Formula & Space group & Theory & ⟨d⟩ from the Na site to its 4 NNs [Å] \\
\hline
Na2Al2SeS3 & C2 & GGA-PBEsol & 2.806 \\